compound, case, theory, remark, result
EtCp adsorbed on Ir(111), -, RPBE//rev-vdW-DF2, the same calculation in rev-vdW-DF2 missed its lab check, formation energy relative to CH4(g) and H2(g) 7.35 eV
OH adsorbed on Mo(110) already carrying 8.0 O adatoms per square nanometre, simulation cell of 1.12 nm² in the surface plane, optB88-vdW//rev-vdW-DF2, the same calculation in rev-vdW-DF2 missed its lab check on clean surfaces, formation energy relative to H2O(g) and H2(g) -1.23 eV; change in E_ads with respect to the pristine surface (positive = less strongly bound) 0.24 eV
atomic H adsorbed on Ru(0001) precovered with 13.8 CH per nm², 1.02 nm² cell, rev-vdW-DF2, this method missed its lab check on clean surfaces, "ΔE_form, H2(g) reference -0.14 eV; change in E_ads with respect to the pristine surface (positive = less strongly bound) 0.48 eV"
adsorbed CCHCHCCHCC on Rh(211), -, rev-vdW-DF2, this method missed its lab check, formation energy relative to CH4(g) and H2(g) 7.07 eV
interstitial O in amorphous InGaZnO4, "at a site where it rests at charge 0 as a peroxide ion, with O bonded to Zn at 2.05 Å, Ga at 2.07 Å, and O bonded to Ga at 1.95 Å, Zn at 2.10 Å, In at 2.28 Å, Fermi level at the conduction band minimum, against ½O2", DFT (r2SCAN), "a learned potential made the glass; not checked against measurements, and a related check on crystals missed; one site in one model", "E_form, charge state 0 0.90 eV; E_form, charge state -2 -1.02 eV"
O interstitial in an amorphous In-Ga mixed oxide (In:Ga = 1:5 by moles of metal), "at a site where it rests at charge 0 as a peroxide ion, with O bonded to Ga at 1.85 Å, Ga at 2.34 Å, and O bonded to Ga at 1.96 Å, In at 2.18 Å, Fermi level at the conduction band minimum, against ½O2", DFT (r2SCAN), "a learned potential made the glass; not checked against measurements, and a related check on crystals missed; a single hole may be bound too weakly; one site in one model; includes a lasting rearrangement of the glass", "E_form, charge state -1 -0.30 eV"
adsorbed CCHCHCHC on the Si termination of C49-TiSi2(021) (indexed with a < c < b), -, r2SCAN+rVV10//rev-vdW-DF2, the same calculation in rev-vdW-DF2 missed its lab check, formation energy relative to CH4(g) and H2(g) 6.55 eV
near-interface oxygen vacancy in a-ZrO2/a-SiO2, "a-ZrO2 side, 0.3 Å from interface 1, local coordination 1 Si + 1 Zr, Fermi level at the valence band maximum of a-ZrO2, O2 molecule reference", hybrid DFT (HSE06), one site in one model; not checked against measurements, E_form(q = +1) 2.93 eV; E_form(q = 0) 5.40 eV